Simulation summary

r2SCAN+rVV10 predicts that a free-standing (101) slab of tetragonal (P42/nmc) ZrO₂ with 6 cation layers (indexed on a 3.6 × 3.6 × 5.2 Å cell, with 2 H2O taken up on each face, doped with 2 Gd for Zr and 1 O vacancy per 45 Å² cell, dopants in the outermost cation layer) (remark: not checked against measurements) has a solution energy relative to bixbyite Gd₂O₃ and monoclinic ZrO₂ of -0.719 eV per Gd.
LDA on r2SCAN+rVV10 geometries predicts that an unsupported (111) thin film of fluorite-structured CeO₂ (Fm-3m) with 6 cation layers (1×2 cell, bare, doped with 2 Gd for Ce and 1 O vacancy per 102 Å² cell, dopants in the outermost cation layer) (remark: not checked against measurements) has a solution energy (taking up bixbyite Gd2O3 and giving off fluorite CeO2) of 0.129 eV per Gd and a ΔE_vac(doped) − ΔE_vac(undoped) with ΔE_vac taken as dopant-side face minus far face of -0.30 eV.